HSE06 predicts that LuScO3 in Cmcm has a volume of 11.5 Å³/atom.
r²SCAN predicts that Co7 N2 Pd1 in P4/mmm has a net moment of 1.23 μB/atom.
r²SCAN predicts that VRe2B in Cmcm has a shear modulus of 184 GPa and a Young's modulus of 467 GPa.
PBEsol+DMFT at 600 K with a fixed double counting, paramagnetic gives antiperovskite Co3CuN a paramagnet's gap by DMFT of 0.0 eV, a mass enhancement by DMFT of 2.7, an electronic heat capacity coefficient γ by DMFT, per formula unit of 105.0 mJ/(mol K²), a largest instantaneous local moment along one axis by DMFT of 1.60 μB and a paramagnet's largest lasting local moment along one axis by DMFT of 0.8 μB.
r²SCAN gives Sn1 Sr1 Zn1 in P63/mmc a shear modulus of 31 GPa and a Young's modulus of 76 GPa.
GGA-PBE gives CeMgCo4 in F-43m a largest atomic moment of 1.20 μB, a magnetisation of 0.51 T and a size of the spin polarisation at Fermi level of 76 %.
r2SCAN+rVV10 gives K1 Na1 Pt1 Te2 in Pmmn a volume of 29.3 Å³/atom.
r²SCAN gives B2 Ca1 H8 in I4/m an energy of formation of -0.32 eV/atom.
GGA-PBE gives rhombohedral PbZrO3 in R3c a density of 7.76 g/cm³, an energy above competing phases of 20 meV/atom and a cohesive energy of 6.17 eV/atom. In the lab, PbZrO3 (Pbam) shows a density of 8.3 g/cm³.
HSE06 gives Ba3 O12 Th3 Y2 in P-3m1 a theoretical band gap of 3.86 eV.
r2SCAN+U+rVV10 predicts that Mn2 O4 Pb1 in P21/m has a largest atomic moment of 3.31 μB, a magnetisation of 0.00 T and a lead of parallel spins over the best other order of -46 meV per magnetic atom.
GGA-PBE predicts that Cd1 Er1 Ni4 in F-43m has an energy of formation of -0.37 eV/atom.